First-principles data

compound  space group  method  result
silver gallium germanium sulfide  No. 82  r²SCAN  mean phonon frequency ⟨ω⟩ for Ag atoms 72 cm^-1; mean phonon frequency ⟨ω⟩ for Ga atoms 179 cm^-1; mean phonon frequency ⟨ω⟩ for Ge atoms 207 cm^-1; mean phonon frequency ⟨ω⟩ for S atoms 258 cm^-1
KLaPdO₃  No. 12  r²SCAN  mean phonon frequency ⟨ω⟩ for K atoms 135 cm^-1; mean phonon frequency ⟨ω⟩ for La atoms 135 cm^-1; mean phonon frequency ⟨ω⟩ for Pd atoms 189 cm^-1; mean phonon frequency ⟨ω⟩ for O atoms 360 cm^-1
Mn₃Co₄Ga  No. 139  r²SCAN  mean phonon frequency ⟨ω⟩ for Mn atoms 241 cm^-1; mean phonon frequency ⟨ω⟩ for Co atoms 221 cm^-1; mean phonon frequency ⟨ω⟩ for Ga atoms 191 cm^-1
C₃H₅N₉  No. 2  r2SCAN+rVV10  mean phonon frequency ⟨ω⟩ for C atoms 932 cm^-1; mean phonon frequency ⟨ω⟩ for H atoms 1695 cm^-1; mean phonon frequency ⟨ω⟩ for N atoms 724 cm^-1
Ba7Fe(BO3)6  R-3  r2SCAN+U  mean vibrational frequency 426 cm^-1; Debye temperature from the mean phonon frequency 817 K; largest phonon band gap 222 cm^-1; zero-point vibrational energy (ZPVE) 79.2 meV per atom; heat capacity per unit mass at constant volume and 298 K 0.414 J/g·K
Ba₂BiFeS₅  No. 62  r2SCAN+rVV10  mean phonon frequency ⟨ω⟩ for Ba atoms 84 cm^-1; mean phonon frequency ⟨ω⟩ for Bi atoms 78 cm^-1; mean phonon frequency ⟨ω⟩ for Fe atoms 219 cm^-1; mean phonon frequency ⟨ω⟩ for S atoms 210 cm^-1
FrLuMo₂O₈  No. 164  r2SCAN+U  mean phonon frequency ⟨ω⟩ for Fr atoms 41 cm^-1; mean phonon frequency ⟨ω⟩ for Lu atoms 131 cm^-1; mean phonon frequency ⟨ω⟩ for Mo atoms 304 cm^-1; mean phonon frequency ⟨ω⟩ for O atoms 413 cm^-1
alpha-MnTe₂O₅  -  r2SCAN+U  mean phonon frequency ⟨ω⟩ for Mn atoms 174 cm^-1; mean phonon frequency ⟨ω⟩ for Te atoms 177 cm^-1; mean phonon frequency ⟨ω⟩ for O atoms 416 cm^-1
AgCd₂GaSe₂S₂  No. 8  r2SCAN+rVV10  mean phonon frequency ⟨ω⟩ for Ag atoms 68 cm^-1; mean phonon frequency ⟨ω⟩ for Cd atoms 102 cm^-1; mean phonon frequency ⟨ω⟩ for Ga atoms 161 cm^-1; mean phonon frequency ⟨ω⟩ for Se atoms 155 cm^-1; mean phonon frequency ⟨ω⟩ for S atoms 240 cm^-1
CoGeTe₃  No. 148  r2SCAN+rVV10  mean phonon frequency ⟨ω⟩ for Co atoms 213 cm^-1; mean phonon frequency ⟨ω⟩ for Ge atoms 186 cm^-1; mean phonon frequency ⟨ω⟩ for Te atoms 117 cm^-1
Pd2MnSn  Fm-3m  r²SCAN  mean phonon frequency ⟨ω⟩ for Pd atoms 97 cm^-1; mean phonon frequency ⟨ω⟩ for Mn atoms 164 cm^-1; mean phonon frequency ⟨ω⟩ for Sn atoms 129 cm^-1
SrTiSi₂O₇  No. 63  r²SCAN  mean phonon frequency ⟨ω⟩ for Sr atoms 119 cm^-1; mean phonon frequency ⟨ω⟩ for Ti atoms 354 cm^-1; mean phonon frequency ⟨ω⟩ for Si atoms 606 cm^-1; mean phonon frequency ⟨ω⟩ for O atoms 487 cm^-1
Ba₂LaInS₅  No. 36  r2SCAN+rVV10  mean phonon frequency ⟨ω⟩ for Ba atoms 89 cm^-1; mean phonon frequency ⟨ω⟩ for La atoms 114 cm^-1; mean phonon frequency ⟨ω⟩ for In atoms 114 cm^-1; mean phonon frequency ⟨ω⟩ for S atoms 210 cm^-1
MgMnMo₂N₄  No. 13  r²SCAN  mean phonon frequency ⟨ω⟩ for Mg atoms 346 cm^-1; mean phonon frequency ⟨ω⟩ for Mn atoms 179 cm^-1; mean phonon frequency ⟨ω⟩ for Mo atoms 296 cm^-1; mean phonon frequency ⟨ω⟩ for N atoms 553 cm^-1
Zn₂SiO₅  No. 44  r²SCAN  mean phonon frequency ⟨ω⟩ for Zn atoms 188 cm^-1; mean phonon frequency ⟨ω⟩ for Si atoms 597 cm^-1; mean phonon frequency ⟨ω⟩ for O atoms 484 cm^-1
Zn₂NiSeO₆  No. 15  r2SCAN+U  mean phonon frequency ⟨ω⟩ for Zn atoms 189 cm^-1; mean phonon frequency ⟨ω⟩ for Ni atoms 239 cm^-1; mean phonon frequency ⟨ω⟩ for Se atoms 324 cm^-1; mean phonon frequency ⟨ω⟩ for O atoms 479 cm^-1
RbLuS₂  No. 166  r2SCAN+rVV10  mean phonon frequency ⟨ω⟩ for Rb atoms 87 cm^-1; mean phonon frequency ⟨ω⟩ for Lu atoms 104 cm^-1; mean phonon frequency ⟨ω⟩ for S atoms 231 cm^-1
vanadium trioxide  No. 45  r2SCAN+U  mean phonon frequency ⟨ω⟩ for V atoms 289 cm^-1; mean phonon frequency ⟨ω⟩ for O atoms 457 cm^-1
NaTiSi2O6  P-1  r2SCAN+U  mean phonon frequency ⟨ω⟩ for Na atoms 191 cm^-1; mean phonon frequency ⟨ω⟩ for Ti atoms 297 cm^-1; mean phonon frequency ⟨ω⟩ for Si atoms 589 cm^-1; mean phonon frequency ⟨ω⟩ for O atoms 508 cm^-1
CuMgP₂O₇  No. 2  r²SCAN  mean phonon frequency ⟨ω⟩ for Cu atoms 193 cm^-1; mean phonon frequency ⟨ω⟩ for Mg atoms 312 cm^-1; mean phonon frequency ⟨ω⟩ for P atoms 646 cm^-1; mean phonon frequency ⟨ω⟩ for O atoms 533 cm^-1
enargite-type copper(I) tetrathiophosphate  -  r²SCAN  mean phonon frequency ⟨ω⟩ for Cu atoms 121 cm^-1; mean phonon frequency ⟨ω⟩ for P atoms 365 cm^-1; mean phonon frequency ⟨ω⟩ for S atoms 279 cm^-1
HgCd4S5  R3m  r2SCAN+rVV10  mean phonon frequency ⟨ω⟩ for Hg atoms 56 cm^-1; mean phonon frequency ⟨ω⟩ for Cd atoms 99 cm^-1; mean phonon frequency ⟨ω⟩ for S atoms 247 cm^-1
GaCr₃HfSe₈  No. 160  r²SCAN  mean phonon frequency ⟨ω⟩ for Ga atoms 167 cm^-1; mean phonon frequency ⟨ω⟩ for Cr atoms 218 cm^-1; mean phonon frequency ⟨ω⟩ for Hf atoms 116 cm^-1; mean phonon frequency ⟨ω⟩ for Se atoms 157 cm^-1
Ba2NiFe10Sn2O22  P-3m1  r2SCAN+U  mean phonon frequency ⟨ω⟩ for Ba atoms 91 cm^-1; mean phonon frequency ⟨ω⟩ for Ni atoms 239 cm^-1; mean phonon frequency ⟨ω⟩ for Fe atoms 260 cm^-1; mean phonon frequency ⟨ω⟩ for Sn atoms 207 cm^-1; mean phonon frequency ⟨ω⟩ for O atoms 431 cm^-1